DFT results

compound & case & method & remark & defect–domain-wall binding energy (positive = attractive) [eV] & abs(E$_{domain}$ 1 − E$_{domain}$ 2) of the defect [eV] \\
\hline
a vacancy of Ga paired with O in place of N at the 180° domain wall on (10-10) in wurtzite GaN & the zigzag inversion boundary IDB*, charge -2, defect at (0.333, 0.667, 0) and (0.333, 0.667, -0.5) of the non-polar parent's cell, one defect per 99 Å² of wall & LDA on r2SCAN+rVV10 geometries & not checked against measurements; the defect partly reverses its neighbours; uncorrected for its images' field, which can attract the wall & 0.177 & 1.000 \\
wurtzite AlN, 180° DW, (10$\bar{1}$0) wall plane, V_N at the wall & IDB*-type zigzag wall, +4% biaxial c-plane strain, defect charge +1, wall area per defect 94 Å² & HSE06 on r2SCAN+rVV10 geometries & not checked against measurements; uncorrected for its images' field, which can attract the wall & 0.147 & 0.000 \\